DFT results

| crystal | symmetry | system | method | surface energy [J/m²] |
|---|---|---|---|---|
| orthorhombic TlBaVO₄ | No. 62 | (101) face, 2 O termination above Tl | DFT (r2SCAN) | 0.35 |